crystal & symmetry & system & theory & result \\
\hline
(100) t-hafnia surface & - & d$_{slab}$ = 5.4 Å & GGA-PBE & ionization potential (IP) 4.8 eV \\
CdPtF6 & R-3 & neutral Cd vacancy, 32-atom cell & GGA-PBEsol & mean radial displacement of the defect's first coordination shell (positive outward) 0.074 Å; greatest distance moved by any host atom 0.084 Å \\